r2SCAN run on Rb2TeS (Pnma) finished: bulk modulus = 15 GPa
r2SCAN run on nickel ruthenium selenide NiRuSe4 (P21/c, No. 14) finished: bulk modulus = 106 GPa
r²SCAN+rVV10 run on Pr2MoB2O9 (P-1, No. 2) finished: bulk modulus = 90 GPa
r²SCAN+rVV10 run on Sn3MoO6 (C2/c) finished: bulk modulus = 32 GPa
r2SCAN run on In3PS3 (Pmn21, No. 31) finished: bulk modulus = 29 GPa
r²SCAN+rVV10 run on scandium gallium oxide ScGaO3 (P63cm, No. 185) finished: bulk modulus = 202 GPa
r²SCAN+D4 run on GaGeTe (R-3m, No. 166) finished: bulk modulus = 31 GPa
r2SCAN run on Ca3Ag4 intermetallic (R-3, No. 148) finished: bulk modulus = 44 GPa
r2SCAN run on filled skutterudite LaPt4Ge12 finished: bulk modulus = 118 GPa
PBEsol run on Ti3N2 (R-3c) finished: bulk modulus = 244 GPa
r2SCAN run on LaMoGe3 (P63/mmc) finished: bulk modulus = 117 GPa
r²SCAN+rVV10 run on ScInSn intermetallic (Cmcm, No. 63) finished: bulk modulus = 71 GPa
r2SCAN run on half-Heusler CoMnTe finished: bulk modulus = 116 GPa
r²SCAN+rVV10 run on Th3P4-type Hf3N4 finished: bulk modulus = 234 GPa [experimental value: bulk modulus 227 GPa (cubic (c-Hf3N4))]
r²SCAN+rVV10 run on gold tin arsenide AuSn5As4 (I4/mmm, No. 139) finished: bulk modulus = 75 GPa
r2SCAN run on Ag5InSn (P21/m) finished: bulk modulus = 87 GPa